{"compound": "Y-Au-Bi compound YAuBi₂", "system": "(101)-oriented film, approximately 8 Å in thickness, {112}-oriented in the parent tetragonal frame, phosphorus in place of the outermost bismuth", "method": "HSE06 hybrid DFT", "near-Fermi-level density of states (DOS, window half-width ≈ 0.2 eV) [states/eV per atom]": 0.369}
{"compound": "RhGaO4", "space_group": "I41md", "system": "(110) surface, 11.2 Å film", "method": "r2SCAN meta-GGA", "near-Fermi-level density of states (DOS, window half-width ≈ 0.2 eV) [states/eV per atom]": 0.557}
{"compound": "plutonium arsenide (PuAs)", "space_group": "Fm3̄m, No. 225", "system": "(001) slab, d_slab = 11.5 Å", "method": "DFT (PBEsol)", "near-Fermi-level density of states (DOS, window half-width ≈ 0.2 eV) [states/eV per atom]": 4.106, "DOS spin polarization near E_F [%]": 98.75, "highest spin moment of any atom [μB]": 5.008}
{"compound": "Ba3SnN", "space_group": "P63/mmc", "method": "r2SCAN-L", "near-Fermi-level density of states (DOS, window half-width ≈ 0.2 eV) [states/eV per atom]": 0.989}
{"compound": "Co₂Ni₂GeSi₃", "space_group": "Fmm2, No. 42", "system": "(110) slab, d_slab = 6.6 Å", "method": "HISS", "near-Fermi-level density of states (DOS, window half-width ≈ 0.2 eV) [states/eV per atom]": 0.164, "DOS spin polarization near E_F [%]": 3.16, "highest spin moment of any atom [μB]": 1.660}
{"compound": "tantalum titanium carbide (TaTi₂C₃)", "space_group": "P3̄m1, No. 164", "method": "r2SCAN meta-GGA", "near-Fermi-level density of states (DOS, window half-width ≈ 0.2 eV) [states/eV per atom]": 0.242}
{"compound": "tetragonal U₃Si", "method": "DFT (PBEsol)", "near-Fermi-level density of states (DOS, window half-width ≈ 0.2 eV) [states/eV per atom]": 2.112}
{"compound": "Ba-Pt-Al compound BaPtAl₂", "space_group": "Cmcm, No. 63", "system": "(001) slab, d_slab = 11.0 Å", "method": "rev-vdW-DF2", "near-Fermi-level density of states (DOS, window half-width ≈ 0.2 eV) [states/eV per atom]": 0.654}
{"compound": "scandium gallium nitride (Sc₆Ga₂N)", "space_group": "Fm3̄m, No. 225", "system": "(111) slab, d_slab = 5.0 Å", "method": "SOGGA", "near-Fermi-level density of states (DOS, window half-width ≈ 0.2 eV) [states/eV per atom]": 1.353}
{"compound": "Mn3Co", "space_group": "I4/mmm", "system": "(100) surface, 5.2 Å film", "method": "DFT (PBEsol)", "remark": "doubtful", "near-Fermi-level density of states (DOS, window half-width ≈ 0.2 eV) [states/eV per atom]": 1.260, "DOS spin polarization near E_F [%]": 2.07, "highest spin moment of any atom [μB]": 3.235}
{"compound": "hafnium vanadium phosphide (HfV₂P)", "space_group": "Cmcm, No. 63", "system": "(110) slab, d_slab = 12.6 Å", "method": "HSE06 hybrid DFT", "near-Fermi-level density of states (DOS, window half-width ≈ 0.2 eV) [states/eV per atom]": 0.412}
{"compound": "yttrium iridium germanide (Y₂IrGe)", "space_group": "P2₁/m, No. 11", "system": "(100) slab, d_slab = 10.7 Å", "method": "HSE06 hybrid DFT", "near-Fermi-level density of states (DOS, window half-width ≈ 0.2 eV) [states/eV per atom]": 0.645}
{"compound": "strontium gold indium germanide (Sr₃AuIn₃Ge₂)", "space_group": "P6̄2m, No. 189", "system": "(101̄0) slab, d_slab = 6.5 Å", "method": "HSE06 hybrid DFT", "near-Fermi-level density of states (DOS, window half-width ≈ 0.2 eV) [states/eV per atom]": 0.741}
{"compound": "WPt2Ge3", "space_group": "Pmc21", "system": "(010) surface, 9.3 Å film", "method": "r2SCAN+SOC", "near-Fermi-level density of states (DOS, window half-width ≈ 0.2 eV) [states/eV per atom]": 0.595}
{"compound": "Mn-Ga-Al compound Mn₃Ga₂Al", "space_group": "Cmmm, No. 65", "system": "(010) slab, d_slab = 11.4 Å", "method": "HSE06 hybrid DFT", "near-Fermi-level density of states (DOS, window half-width ≈ 0.2 eV) [states/eV per atom]": 0.299, "DOS spin polarization near E_F [%]": -16.42, "highest spin moment of any atom [μB]": 4.208}
{"compound": "rhodium zinc silicide (Rh₅Zn₄Si)", "space_group": "P4/mmm, No. 123", "system": "(110) slab, d_slab = 8.3 Å", "method": "HSE06 hybrid DFT", "near-Fermi-level density of states (DOS, window half-width ≈ 0.2 eV) [states/eV per atom]": 0.317}